We ran HISS on near-interfacial V_O in an amorphous Al2O3/InGa3Zn2O8 bilayer, both layers amorphous (interface 2, depth 1.2 Å into a-Al2O3, 3 aluminum neighbors) (remark: one site in one model; shallow levels aren't counted; a nearby site is lower; a lower state of another sort isn't counted; a lower structure may be missing) and found that its lowest-formation-energy charge state across the whole amorphous InGa3Zn2O8 band gap is 2 e.
We ran HSE06 on interstitial hydrogen near the interface between amorphous HfO2 and the underlying amorphous InGa3Zn2O8 (depth of 0.2 Å in amorphous InGa3Zn2O8 from interface 1, 1 O neighbor(s) in charge state +1, 1 Hf and 1 Zn neighbor(s) in charge state -1) (remark: one site in one model; shallow levels aren't counted) and found that its lowest-formation-energy charge state across the whole amorphous InGa3Zn2O8 band gap is 1 e.